Computed values

Na2Sn4O9 [P-3c1] by r²SCAN+rVV10 -> crystallographic density Dx 6.03 g/cm³, formation energy ΔEcp relative to the most competing phases 68 meV atom⁻¹, cohesion energy 4.68 eV atom⁻¹
monoclinic Mg3Al14O24 [Cm, #8] by HSE06 -> calculated direct band gap 6.59 eV
MgIr2 [P63/mmc] by r²SCAN+rVV10 -> formation enthalpy -0.27 eV atom⁻¹
orthorhombic Ag5Au3 [Cmmm, #65] by r2SCAN -> shear modulus G 29 GPa, Young modulus 80 GPa